{"formula": "NpSb₂(110) surface", "sg": "Cmce, no. 64", "case": "8.6-Å-thick slab", "xc": "DFT (LDA)", "E_vac − E_F [eV]": 4.01}
{"formula": "Ag₄Zn₃(100) surface", "sg": "I4/mmm, no. 139", "case": "6.1-Å-thick slab", "xc": "HISS", "remark": "doubtful: the cells may differ in a second way, such as a distortion that only some of them made, so their differences needn't come from the stated change", "average DOS within approximately ±0.2 eV of the Fermi level [states/eV per atom]": 0.304}
{"formula": "YCoGe", "sg": "P4/nmm, no. 129", "xc": "DFT-PBEsol", "a-axis lattice constant [angstrom]": 3.987, "cell parameter along the c axis [angstrom]": 6.599}
{"formula": "MnGe", "sg": "P2₁3, no. 198", "xc": "PET-OMat-S (machine-learned potential)", "average volume per atom [Å^3/atom]": 13.7}